1. Nb4GaC2P(11-20) slab [P-6m2], d_slab = 4.8 Å: DFT-r2SCAN computed energy gap 0.00 eV
2. BaLaBi [I4/mmm]: DFT-r2SCAN unit-cell edge length a 5.065 Å, cell length c 18.83 Å, density ρ 6.672 g/cm^3, average nearest-neighbor distance 3.555 Å, shortest interatomic distance d_min 3.489 Å
3. Ge3C2 [I-4m2]: SOGGA average DOS within approximately ±0.4 eV of the Fermi level 0.107 states/eV per atom
4. Ti2Ta [P21/m], Ag substituting for Ti (site 1 of 8), 1 in 32: DFT-HSE06 (remark: doubtful: the cells may differ in a second way, such as a distortion that only some of them made, so their differences needn't come from the stated change) energy of substitution 0.40 eV
5. BaYMnS4 [P2_1/m, no. 11], neutral Y-on-Mn antisite defect, 28-atom supercell, elemental reference states: DFT-PBEsol formation energy E_f -1.96 eV
6. Hf3N2O3 [Cm], Se at the N position (Se(N)) (site 1 of 4), 1/8 substitution: DFT-r2SCAN computed widest gap in the density of states around EF 1.048 eV, computed energy separation between the highest filled and lowest empty states 0.858 eV
7. ordered Sn0.25Si0.25Ge0.5 [P-4m2], Pb at the Si position (Pb(Si)) (site 2 of 2), 1/6 substitution: r²SCAN+SOC (remark: doubtful: it includes the strain energy of another functional's geometry) energy of substitution 0.44 eV
8. HfNb2N(101) slab [P4/nmm], d_slab = 9.3 Å: r²SCAN+SOC average DOS within approximately ±0.2 eV of the Fermi level 0.819 states/eV per atom